First-principles data

crystal  system  theory  remark  result
the reaction HI* → H* + I* on Ni/Si-terminated NiSi(111) precovered with 6.0 I per nm²  1.16 nm² cell  RPBE//rev-vdW-DF2  the surface itself rearranges; the layer rearranges into a higher form than its reference, and a lower one may exist  reverse activation barrier from the separately adsorbed products 0.97 eV
BH$_3$* → BH$_2$* + H* on Mo(321) already carrying 10.8 × 10¹⁴ F adatoms/cm²  surface cell area 1.11 nm²  optB88-vdW//rev-vdW-DF2  the same calculation in rev-vdW-DF2 missed its lab check on clean surfaces' barriers  reverse activation barrier from the separately adsorbed products 0.23 eV; energy of the transition state less that on the clean surface, both relative to the gas 1.44 eV
ALD surface step H$_2$O* + F* → HF* + OH* on Ru(0001) with 11.8 nm⁻² of preadsorbed F  surface cell area 1.02 nm²  optB88-vdW//rev-vdW-DF2  the same calculation in rev-vdW-DF2 missed its lab check on clean surfaces' barriers; an adsorbed state may be short-lived  reverse activation barrier from the separately adsorbed products 0.54 eV
SiHCl$_3$* → SiHCl$_2$* + Cl* on Si-terminated C54-TiSi$_2$(111) with 5.9 I/nm² preadsorbed  surface cell area 1.36 nm²  RPBE//rev-vdW-DF2  the surface itself rearranges; an adsorbed state may be short-lived; the layer has a lower arrangement that the search missed; only an estimate, as no saddle converged  reverse activation barrier from the separately adsorbed products 1.35 eV
the reaction SiH2I2* → SiH2I* + I* on Co/Si-terminated CoSi(100) precovered with 1.9 (EtCp) per nm²  1.56 nm² cell  RPBE//rev-vdW-DF2  the barrier may be too low, as DFT didn't follow the whole path  reverse activation barrier from the separately adsorbed products 1.37 eV; energy of the transition state relative to the gas-phase reactant -0.14 eV
HI(ads) → H(ads) + I(ads) on Al$_3$Ta(110) (Al termination) with 6.5 I nm⁻² preadsorbed  surface cell area 1.4 nm²  rev-vdW-DF2  this method missed its lab check on clean surfaces' barriers; the surface itself rearranges; the layer rearranges into a lower form than its reference; the layer rearranges into a higher form than its reference, and a lower one may exist; an adsorbed state may be short-lived; the layer has a lower arrangement that the search missed; the products may have a lower form, or attract  reverse activation barrier from the separately adsorbed products 0.98 eV
reaction H$_2$* → 2 H* on Al/Co-terminated CoAl(110) precovered with 7.7 Cl per nm²  surface cell area 0.91 nm²  r²SCAN+rVV10//rev-vdW-DF2  the same calculation in rev-vdW-DF2 missed its lab check on clean surfaces' barriers; the program warned about an electronic state; the slab's lower magnetic state isn't used  reverse activation barrier from the separately adsorbed products 2.41 eV; energy of the transition state relative to the gas-phase reactant 1.06 eV